transition-state theory on optB88-vdW//r2SCAN+rVV10 gives the reaction O-H* + MoCl5 → O-MoCl4* + HCl at a full inhibitor layer of trimethoxy(phenyl)silane (bound by SiPh(OMe)3 + H* → SiC8H11O2* + CH4O; 2.1 per nm²) on amorphous SiO2 with 4.1 OH/nm² (at a gas pressure of 10 Pa, in a 1.45 nm² simulation cell) (remark: not checked against measurements; an unconfirmed saddle; one patch of a glass that a learned potential made; the slab has a lower form; with estimated vibrations) an Arrhenius activation energy of the surface reaction starting from the adsorbed state at 400 °C of 0.81 eV, a log10 of the rate constant from the adsorbed state in s⁻¹ at 400 °C of 5.7 and a log10 of the reactive sticking coefficient at 400 °C of -5.5.